Simulation summary

formula	space group	case	theory	remark	surface energy γ [J/m^2]
Nb4Cr2Si5	Ibam	(100) surface	DFT (r2SCAN)	-	2.1
orthorhombic K$_{3}$Y(BO$_{3}$)$_{2}$(101) slab	Pnnm	-	DFT (r2SCAN)	-	0.8
BiMgO3	R3	(0001) surface	DFT (r2SCAN)	-	0.6
hexagonal Bi2Ge2Te5	P-3m1	(0001) surface	r²SCAN+rVV10	-	0.1
orthorhombic MgTa$_{2}$O$_{6}$ (magnesium ditantalate)	Pbcn	(110) facet	DFT (r2SCAN)	-	1.2
monoclinic Ag$_{2}$HgGeTeSe$_{3}$(001) slab	Cm	-	r²SCAN+rVV10	-	0.3
Zr6Tc5Au	Immm	(001) surface	DFT (r2SCAN)	-	2.2
cubic NaB$_{6}$(110) slab	Pm$\bar{3}$m	-	DFT (PBEsol)	-	1.8
Hf3Ni3Sb4	I-43d	(310) surface, no spin	DFT (r2SCAN)	may be polar	1.4
beta-Mn-type Mo$_{3}$Al$_{2}$C(111) slab	-	-	DFT (r2SCAN)	-	2.3
sodalite-type Ca$_{4}$Al$_{6}$O$_{12}$Te(321) slab	-	-	DFT (r2SCAN)	may be polar	1.4
hexagonal LuCu$_{4}$In(10$\bar{1}$0) slab	P6$_{3}$mc	-	DFT (r2SCAN)	-	1.5
rhombohedral Ba$_{2}$Mg(BO$_{3}$)$_{2}$(0001) slab	R$\bar{3}$m	-	DFT (r2SCAN)	-	0.4
monoclinic La$_{3}$Ge$_{2}$Cl(010) slab	C2/m	-	DFT (r2SCAN)	-	0.8
monoclinic AgO (argentic oxide)	P2$_{1}$/c	(110) facet	DFT (r2SCAN)	-	1.0
monoclinic ZnAs$_{2}$ (zinc diarsenide)	P2$_{1}$/c	(100) facet	DFT (r2SCAN)	-	0.4
cubic La$_{3}$Au$_{3}$Bi$_{4}$(310) slab	I$\bar{4}$3d	-	DFT (r2SCAN)	-	0.8
orthorhombic CaIrIn$_{4}$(001) slab	Pmma	-	DFT (r2SCAN)	-	0.9
La2PtSi2	C2/m	(20-1) surface	DFT (r2SCAN)	-	0.8
monoclinic MgNiP$_{2}$O$_{7}$(31$\bar{1}$) slab	C2	-	r²SCAN+U	-	0.9
cubic Os$_{3}$Sn$_{7}$(211) slab	Im$\bar{3}$m	-	DFT (r2SCAN)	-	1.1
rhombohedral Li$_{2}$Ta$_{4}$O$_{11}$(10$\bar{1}$1) slab	R$\bar{3}$c	-	DFT (r2SCAN)	-	1.2
orthorhombic Ti$_{8}$Rh$_{7}$Al$_{15}$(031) slab	Imm2	-	DFT (r2SCAN)	-	2.1
monoclinic Bi$_{3}$TiNbO$_{9}$ (bismuth titanate niobate)	P2$_{1}$	(110) facet	r²SCAN+rVV10	-	1.1
tetragonal Cu$_{2}$MgSnTe$_{4}$(112) slab	I$\bar{4}$	-	r²SCAN+rVV10	may be polar	0.5
tetragonal CrSbO$_{4}$ (chromium antimonate)	I4$_{1}$md	(100) facet	DFT (r2SCAN)	-	1.4
cubic Nb$_{3}$AuZn(100) slab	P2$_{1}$3	-	DFT (r2SCAN)	-	2.2
Bi2FeGaO6	P1	(111) surface	r²SCAN+U	may be polar	0.9
tetragonal Mn$_{3}$Fe(311) slab	P4/mmm	-	DFT (r2SCAN)	-	2.2
monoclinic Ba$_{5}$GeBr$_{5}$(010) slab	C2/m	-	DFT (r2SCAN)	-	0.2
tetragonal Y$_{2}$CoRu$_{3}$Si$_{4}$(001) slab	P$\bar{4}$m2	nonmagnetic calculation	DFT (r2SCAN)	-	1.7
orthorhombic ScHf$_{3}$(112) slab	Cmcm	-	DFT (r2SCAN)	-	2.0